First-principles data

GaAs (gallium arsenide), oxygen–gallium defect pair (O_As–Ga_As), charge 0, spin 1/2, about C1 symmetry, nucleus: O with 3 Ga at 1.98 to 2.03 Å, part of the defect, 3.97 Å from the atom with the most spin by r2SCAN on HSE06 geometries (remark: in a test radical the isotropic part was over 25% off the all-electron value) => isotropic hyperfine parameter a for ¹⁷O 2.45 MHz, electron–nuclear dipolar coupling constant T for ¹⁷O (A∥ = A_iso + 2T) 0.26 MHz
free-standing (101) slab of polar orthorhombic (Pca21) ZrO2 with 8 cation layers, top and bottom surfaces each with 5 adsorbed H2O per 37 Å² cell, polar direction c by r2SCAN+rVV10 (remark: not checked against measurements; it may have no barrier to the lower form; some molecules are loosely bound and turn easily; sensitive to the arrangement of H; only metastable; the k-mesh can miss a band edge) => P+ surface electron affinity 0.96 eV